HISS predicts that Tl3MnCl5 (space group I4/mcm) has a wavenumber of the lowest-lying optical phonon at the Brillouin zone centre (negative if imaginary) of -38.27 cm⁻¹.
DFT-PBEsol gives CoNi3S4 (space group P-43m) a density ρ of 4.780 g cm⁻³, a mean nearest-neighbour distance of 2.176 Å, a unit cell dimension a of 5.016 Å and a mean bond length between the Co site and its 10 nearest neighbours of 2.377 Å.
PET-OMat-S (machine-learned potential) gives Mg2Hg6S5Se3 (space group P3m1) a bulk modulus B0 of 47 GPa.
DFT (LDA) predicts that ZrMo2Se4Te2 (space group Cm) ((010) plane strained biaxially by +3%, remaining dimensions unchanged) has an electronic density of states near the Fermi level (within about 0.2 eV) of 0.508 states/eV per atom.
DFT-PBEsol gives anhydrous phase B (Mg14Si5O24) (+1% biaxial strain parallel to (001)) (remark: without LO-TO splitting) a highest-frequency Γ mode without LO–TO splitting of 1004 cm⁻¹.
DFT-HSE06 gives Rb3RhH6 (space group Fm-3m) (at a pressure of 1.5 GPa) a unit cell dimension a of 8.566 Å, a density ρ of 3.861 g cm⁻³, a mean nearest-neighbour distance of 2.036 Å, a distance from rhodium to the closest atom in its first coordination shell of 1.657 Å, a maximum first-shell Rh–neighbour separation r_max of 1.657 Å and a ΔV/V of -5.360 %.
DFT-PBEsol predicts that MgAlGaHfO6 (space group R3) (remark: doubtful) has an orientationally averaged effective hole mass (harmonic average) of 2.674 m₀.
LAK predicts that TaSi2 (tantalum disilicide) (space group Pnma) has a reflectance at 589 nm of 37.45 %, an index of refraction at 589 nm of 3.409, an optical extinction coefficient at a wavelength of 589 nm of 1.536, an index of refraction at 193 nm of 2.380 and an optical extinction coefficient at a wavelength of 193 nm of 3.343. Experiment gives TaSi2 (P6222) a refractive index of 3.607.
DFT-HSE06 gives In4Al2P5As (space group P3m1) (+1.6% biaxial strain parallel to (0001)) a volume per atom of 25 Å³/atom.
PET-MAD-S 1.6 (machine-learned potential) predicts that Mg4Sn3GeAs8 (space group P1) has a volume per atom of 27 Å³/atom.
DFT-HSE06 predicts that Cu2HgSiSeS2Te (space group Cm) (uniaxial strain ε = +1% along [001]) has a computed min. direct gap of 1.284 eV, an energy difference ΔE with respect to the unstrained lattice of 0.430 meV/atom and a uniaxial stress σ (positive in tension) of 0.623 GPa.
DFT-HSE06 gives Y3O2 (space group R-3m) a computed band gap of 0.0 eV.
PBEsol+DMFT gives Ta3TiMn8Ga4 (space group Pm-3m) (in the unit cell of Ta3TiMn8Al4) a maximum dynamically screened moment of a d shell in the paramagnetic state of 1.098 μB, a maximum equal-time d-shell moment of 2.199 μB and a mass enhancement m*/m of 2.279.
MACE-MPA-0 (machine-learned potential) predicts that Nb5Ir (space group Cmmm) has a wavenumber of the lowest-lying optical phonon at the Brillouin zone centre (negative if imaginary) of 109.9 cm⁻¹.
DFT-PBEsol predicts that Bi2Ge2S7 (space group C2/m) (remark: doubtful: two programs disagree under PBEsol) has an orientationally averaged effective hole mass (harmonic average) of 0.482 m₀.
DFT-r2SCAN gives orthorhombic barium silicide (-1.5% biaxial strain parallel to (010)) a maximum first-shell Si–neighbour separation r_max of 2.411 Å and an out-of-plane strain ε⊥ for the (010) orientation of 0.994 %.
DFT-r2SCAN predicts that Al2W5 (space group R-3m) has an electronic density of states near the Fermi level (within about 0.2 eV) of 0.705 states/eV per atom, a Hill shear modulus of 81.10 GPa, a VRH-averaged elastic modulus E of 217.0 GPa, a c11 of 393.3 GPa, a c12 of 162.4 GPa and a c13 of 110.1 GPa.
MACE-MPA-0 (machine-learned potential) predicts that IrCr2PO8 (space group Cmmm) has a Hill shear modulus of 114.0 GPa, a VRH-averaged elastic modulus E of 291.2 GPa, a Voigt-Reuss-Hill Poisson ratio ν_VRH of 0.277, a polycrystalline P-wave velocity of 7.600 km/s, a vt (polycrystal) of 4.220 km/s and a θD^el of 653.0 K.
N12 predicts that KTlO (space group C2/m) has an orientationally averaged effective hole mass (harmonic average) of 1.724 m₀.
B3LYP predicts that SeO2 (space group P42/mbc) has a computed min. direct gap of 5.638 eV and an optical transition energy (median) of 8.948 eV.
DFT-PBEsol predicts that Sr2ScTaO6 (space group P4/mmm) (uniaxial strain ε = +1% along [001]) has a volume per atom of 13 Å³/atom.
DFT-PBEsol predicts that CsSnS3 (space group P-1) has a unit cell dimension a of 6.748 Å, a b of 7.430 Å, a c lattice constant of 7.623 Å, a density ρ of 3.711 g cm⁻³ and a mean nearest-neighbour distance of 2.567 Å. In experiments on it, the density is 3.78 g/cm³ (triclinic, single crystal, X-ray density).
DFT-HSE06 predicts that CaBePH (space group P3m1) has a computed min. direct gap of 3.080 eV, a Hill shear modulus of 61.48 GPa, a VRH-averaged elastic modulus E of 144.5 GPa, a c11 of 188.8 GPa, a c12 of 44.46 GPa and a c13 of 28.64 GPa.
HSE06+D3(BJ) predicts that TiVSn2S8 (space group P-3m1) (-1.2% biaxial strain parallel to (0001)) has a total magnetic moment per atom of 0.1 μB/atom.